Simulation summary

1. PtGe<sub>2</sub>(0 1 0) slab (space group Pnnm, No. 58), 15.7 Å slab: PBE mean nearest-neighbour (NN) spacing 2.513 Å, vertical distance between the film's topmost and bottommost nuclei 13.97 Å, min. internuclear distance 2.472 Å